DFT results

We ran HSE06 (partly with r2SCAN force constants) + T-matrix and Boltzmann transport on a Zn_Ge center in zinc-blende GeSi (ordered model, charge -2, no free-carrier scattering, 1e20 defects/cm³) (remark: the same calculation in r2SCAN missed its lab check on dopants that give free carriers; the real, disordered material conducts heat much less well) and found that its κ_ph at 300 K for a 20 nm phonon-boundary scattering length is 9.00 W m-1 K-1, its κ_ph at 300 K for a 100 nm phonon-boundary scattering length is 21.2 W m-1 K-1 and its κ_ph at 300 K for a 1000 nm phonon-boundary scattering length is 46.5 W m-1 K-1.
When a Ge_C center in β-SiC (charge +2, 2 unpaired electrons, no free-carrier scattering, 1e20 defects/cm³) is calculated with PBEsol (partly with r2SCAN force constants) + T-matrix and Boltzmann transport (remark: the same calculation in r2SCAN missed its lab check on dopants that give free carriers; leaves out scattering by the defect's spin or reorientation; may not be converged in the phonon mesh; rough, as its electronic state depends on the k-points), the lattice thermal conductivity κ_L at 300 K in the mass-only approximation for defect scattering is 221 W m-1 K-1.
We ran r2SCAN + T-matrix and Boltzmann transport on a Fe_Al center in wurtzite AlN (charge +1, 4 unpaired electrons, no free-carrier scattering, 1e20 defects/cm³, averaged over directions) (remark: this method missed its lab check on dopants that give free carriers; leaves out scattering by the defect's spin or reorientation; sensitive to a small gap between the defect's levels) and found that its lattice thermal conductivity κ_L at 300 K in the mass-only approximation for defect scattering is 229 W m-1 K-1.
We ran r2SCAN + T-matrix and Boltzmann transport on an O_i center in ZB InP (neutral) (remark: this method missed its lab check; rough, as an atom is too loosely held to be harmonic) and found that its lattice thermal conductivity (LTC) with 1 × 10^17 defects/cm^3 at T = 300 K is 63.9 W m-1 K-1, its lattice thermal conductivity (LTC) with 1 × 10^18 defects/cm^3 at T = 300 K is 61.7 W m-1 K-1, its κ_ph (T = 300 K, n_def = 1 × 10¹⁹ cm⁻³) is 49.1 W m-1 K-1, its phononic thermal conductivity at 300 K with 1 × 10²⁰ defects per cubic centimeter is 25.0 W m-1 K-1 and its lattice thermal conductivity κ_L (300 K, 1e21 defects/cm³) is 10.3 W m-1 K-1.
When Mo on B's site in BN [F-43m] (charge +1, 2 unpaired electrons, no free-carrier scattering, 1e20 defects/cm³) is calculated with r2SCAN + T-matrix and Boltzmann transport (remark: this method missed its lab check on dopants that give free carriers; leaves out scattering by the defect's spin or reorientation), the lattice thermal conductivity κ_L at 300 K in the mass-only approximation for defect scattering is 339 W m-1 K-1.
When a Sr_Al center in corundum (Al2O3) (charge -1, Sr relaxed off the site, no free-carrier scattering, 1e20 defects/cm³, averaged over directions) is calculated with PBEsol (partly with r2SCAN force constants) + T-matrix and Boltzmann transport (remark: the same calculation in r2SCAN missed its lab check on dopants that give free carriers; the defect's scattering is probably a little low), the κ_ph at 300 K for a 20 nm phonon-boundary scattering length is 10.1 W m-1 K-1, the κ_ph at 300 K for a 100 nm phonon-boundary scattering length is 15.3 W m-1 K-1 and the κ_ph at 300 K for a 1000 nm phonon-boundary scattering length is 21.6 W m-1 K-1.
We ran HSE06 (partly with r2SCAN force constants) + T-matrix and Boltzmann transport on a F_As center in cubic GaAs (charge +2, F relaxed off the site, no free-carrier scattering, 1e20 defects/cm³) (remark: the same calculation in r2SCAN missed its lab check on dopants that give free carriers; the defect's scattering is probably a little low) and found that its κ_ph at 300 K for a 20 nm phonon-boundary scattering length is 4.98 W m-1 K-1, its κ_ph at 300 K for a 100 nm phonon-boundary scattering length is 8.40 W m-1 K-1 and its κ_ph at 300 K for a 1000 nm phonon-boundary scattering length is 12.8 W m-1 K-1.
When an O_C center in C [Fd-3m] (neutral, 2 unpaired electrons, 1e20 defects/cm³) is calculated with PBEsol (partly with r2SCAN force constants) + T-matrix and Boltzmann transport (remark: the same calculation in r2SCAN missed its lab check; leaves out scattering by the defect's spin or reorientation; from a small supercell, whose images affect the defect strongly), the lattice thermal conductivity κ_L at 300 K in the mass-only approximation for defect scattering is 1990 W m-1 K-1 and the lattice thermal conductivity at 300 K with defect scattering from force-constant changes only is 850 W m-1 K-1.
When a F_i center in diamond cubic Si (charge -1, no free-carrier scattering, 1e20 defects/cm³) is calculated with PBEsol (partly with r2SCAN force constants) + T-matrix and Boltzmann transport (remark: the same calculation in r2SCAN missed its lab check on dopants that give free carriers), the κ_ph at 300 K for a 20 nm phonon-boundary scattering length is 12.5 W m-1 K-1, the κ_ph at 300 K for a 100 nm phonon-boundary scattering length is 24.2 W m-1 K-1 and the κ_ph at 300 K for a 1000 nm phonon-boundary scattering length is 42.7 W m-1 K-1.
When Ta on In's site in ZnInGaO4 [R3m] (ordered model, charge +2, no free-carrier scattering, 1e20 defects/cm³, averaged over directions) is calculated with r2SCAN + T-matrix and Boltzmann transport (remark: this method missed its lab check on dopants that give free carriers; the defect's scattering is probably a little low; the real, disordered material conducts heat much less well), the κ_ph at 300 K for a 20 nm phonon-boundary scattering length is 4.95 W m-1 K-1, the κ_ph at 300 K for a 100 nm phonon-boundary scattering length is 8.30 W m-1 K-1 and the κ_ph at 300 K for a 1000 nm phonon-boundary scattering length is 13.8 W m-1 K-1.
When a C_Ga center in zinc-blende GaP (charge +1, no free-carrier scattering, 1e20 defects/cm³) is calculated with HSE06 (partly with r2SCAN force constants) + T-matrix and Boltzmann transport (remark: the same calculation in r2SCAN missed its lab check on dopants that give free carriers; the defect's scattering is probably a little low), the κ_ph at 300 K for a 20 nm phonon-boundary scattering length is 6.57 W m-1 K-1, the κ_ph at 300 K for a 100 nm phonon-boundary scattering length is 15.1 W m-1 K-1 and the κ_ph at 300 K for a 1000 nm phonon-boundary scattering length is 34.2 W m-1 K-1.
We ran HSE06 (partly with r2SCAN force constants) + T-matrix and Boltzmann transport on V_Si in beta-Si3N4 [P6_3/m] (charge -4, no free-carrier scattering, 1e20 defects/cm³) (remark: the same calculation in r2SCAN missed its lab check on dopants that give free carriers; the defect's scattering is probably a little low; this method makes the pure crystal's conductivity far too high; a lower structure may have been missed; this charge state may not be the stable one) and found that its phonon thermal conductivity normal to the c-axis at 300 K is 67.1 W m-1 K-1 and its phonon thermal conductivity parallel to the c-axis at T = 300 K is 113 W m-1 K-1.
When a Sc_Ga center in wurtzite GaN [P6_3mc] (neutral, 1e20 defects/cm³) is calculated with r2SCAN + T-matrix and Boltzmann transport (remark: this method missed its lab check), the phonon thermal conductivity normal to the c-axis at 300 K is 176 W m-1 K-1 and the phonon thermal conductivity parallel to the c-axis at T = 300 K is 169 W m-1 K-1.
When interstitial Si in zinc-blende BP [F-43m] (charge +2, no free-carrier scattering, 1e20 defects/cm³) is calculated with PBEsol (partly with r2SCAN force constants) + T-matrix and Boltzmann transport (remark: the same calculation in r2SCAN missed its lab check on dopants that give free carriers; from a small supercell, whose images affect the defect strongly; the force constants are rough), the LTC at 300 K with the defect modelled as massless and altering only the interatomic force constants is 231 W m-1 K-1.
When P on Ga's site in alpha-Ga2O3 [R-3c] (charge +2, no free-carrier scattering, 1e20 defects/cm³) is calculated with r2SCAN + T-matrix and Boltzmann transport (remark: this method missed its lab check on dopants that give free carriers; the defect's scattering is probably a little low), the phonon thermal conductivity normal to the c-axis at 300 K is 14.7 W m-1 K-1 and the phonon thermal conductivity parallel to the c-axis at T = 300 K is 15.6 W m-1 K-1.
When a H_i center in cubic AlP (charge +1, no free-carrier scattering, 1e20 defects/cm³) is calculated with r2SCAN + T-matrix and Boltzmann transport (remark: this method missed its lab check on dopants that give free carriers; the defect's scattering is probably a little low; rough, as an atom is too loosely held to be harmonic), the LTC at 300 K with the defect modelled as massless and altering only the interatomic force constants is 39.5 W m-1 K-1.
We ran HSE06 (partly with r2SCAN force constants) + T-matrix and Boltzmann transport on a Zr_In center in zinc-blende InAs (charge +1, no free-carrier scattering, 1e20 defects/cm³) (remark: the same calculation in r2SCAN missed its lab check on dopants that give free carriers) and found that its lattice thermal conductivity κ_L at 300 K in the mass-only approximation for defect scattering is 26.4 W m-1 K-1.